Computed values

DFT (PBEsol) gives the neutral P vacancy in orthorhombic GaAlNP (Pmm2) (simulation box of 32 atoms) (remark: doubtful) a density of states within about 0.4 eV of the Fermi level of 0.150 states/eV per atom.
DFT (PBEsol) gives Pd substituting for Ru in RuPt (R-3m) (under +1% of biaxial strain in the (0001) plane ({111} on the underlying cubic axes), 1 in 16) a density of states within about 0.4 eV of the Fermi level of 1.280 states/eV per atom.
DFT (PBE) gives TaMo (Pm-3m) a density of states within about 0.4 eV of the Fermi level of 0.719 states/eV per atom, a shear modulus (Hill average) of 78.45 GPa, a Young's modulus (Hill average) of 211.3 GPa, an energy of mixing from Mo and Ta in the Im-3m structure of -187.2 meV/atom, a Poisson's ratio (Hill average) of 0.347 and a longitudinal speed of sound in a polycrystal of 4.948 km/s.
DFT (r2SCAN) predicts that monoclinic Ir₂PtNiSi₄ (Pm) has a density of states within about 0.4 eV of the Fermi level of 0.218 states/eV per atom.